First-principles data

## zinc-blende BeTe
GW (G₀W₀@PBEsol) results
theoretical band gap: 2.69 eV
experimental value: band gap 2.8 eV (indirect)

## c-BAs
BLYP results
direction-averaged hole mass m_h (harmonic mean): 0.237 m_e

## NiAs-type PtBi (P63/mmc)
GGA-PBEsol results
bulk modulus K: 123 GPa

## orthorhombic intermetallic CaSn (Cmcm), on the lattice of BaSn
GGA-PBEsol results
DOS within ~0.2 eV of E_F: 0.539 states/eV per atom
average v_F: 3.871 10⁵ m/s

## tetragonal B2AlN3 (I-4m2)
GGA-PBEsol results
volumetric mass density: 3.447 g/cm³
average nearest-neighbour interatomic distance: 1.645 Å
a-axis length: 2.707 Å
lattice parameter c: 11.92 Å
average distance from the B site to its 4 nearest neighbors: 1.611 Å

## rhombohedral Ba2AsCl (R-3m)
PET-OMAD-S (machine-learned potential) results
remark: without LO-TO splitting
highest Γ-point phonon frequency: 145 cm^-1

## wurtzite ZnO (P63mc), -1% uniaxial strain along [0001]
GGA-PBEsol results
avg. transverse strain ε_T: 0.342 %

## trigonal cesium rubidium iodide (CsRb2I3) (P-3m1)
GGA-PBEsol results
direction-averaged hole mass m_h (harmonic mean): 0.839 m_e
shear modulus (VRH average): 7.57 GPa
modulus of elasticity (Hill average): 19.09 GPa
max. Γ phonon freq. (computed cell): 68.61 cm^-1
mixing energy relative to CsI and RbI in the Pm-3m structure: 4.124 meV/atom
ν_H: 0.262